{"formula": "InSr", "sg": "Pm-3m", "xc": "PET-OMAD-S (machine-learned potential)", "mean atomic volume [A^3/atom]": 31.9}
{"formula": "BiCoRh2", "sg": "I4/mmm", "case": "magnetic ordering: 120° spiral", "xc": "HSE06", "total magnetic moment per atom [μB per atom]": 0.00}
{"formula": "Ta3ReS6Se2", "sg": "Imm2", "case": "-1.5% biaxial strain in the (010) plane", "xc": "r2SCAN+D3(BJ)", "density of states within about 0.4 eV of the Fermi energy [states/eV per atom]": 0.329, "energy relative to the unstrained structure [meV atom⁻¹]": 7.425, "half-trace of the in-plane stress tensor (compression negative) [GPa]": -4.098}
{"formula": "Na3PSe4", "sg": "Pmn21", "xc": "MS0", "electron effective mass [m0]": 0.46}